First-principles data

r2SCAN+rVV10 run on GeSb2S4 in R-3m, -2% biaxial strain in the (0001) plane finished: cell length a = 3.788 angstrom, unit cell dimension c = 37.95 angstrom, crystal density = 4.696 g/cm^3, average distance from each atom to its closest neighbor = 2.653 angstrom, shortest Ge nearest-neighbour distance = 2.678 angstrom, maximum first-shell bond length around germanium = 2.678 angstrom
PET-OMat-S (machine-learned potential) run on tetragonal AgCuPbSiTe4 in I-4 finished: V/N = 32.3 Å3/atom
DFT-PBEsol run on trigonal AgAuTe2 in P3m1 finished: V/N = 29.3 Å3/atom
DFT-PBEsol run on AgCu4Al3 in P3m1 (remark: without LO-TO splitting) finished: ω_max(Γ) = 319 1/cm
DFT-PBEsol run on tetragonal MgN2Rh2Sr in P4/mmm finished: E_f = -0.30 eV per atom
DFT-HSE06 run on orthorhombic CdHg4STe4 in Imm2, lattice fixed to that of MgHg4STe4 finished: computed band gap = 0.16 eV
DFT-PBEsol run on tetragonal Al2Au2Sr in I4/mmm (remark: doubtful) finished: c-axis unscreened plasma energy = 4.655 eV
DFT-HSE06 run on monoclinic Al2Cu2SSe3 in C2 finished: computed band gap = 2.46 eV